First-principles data

Q: What does r2SCAN+rVV10 give for the reaction SiMe3Cl → C3H8ClSi* + H* (by C-H scission; SiMe3Cl = chlorotrimethylsilane) on bare Cu(111) (0.88 nm² cell)?
A: The qB(reacting Cu, TS) from Bader charge analysis is 0.17 e, the qB(reacting C, TS) from Bader charge analysis is -0.99 e and the qB(reacting H, TS) from Bader charge analysis is -0.10 e.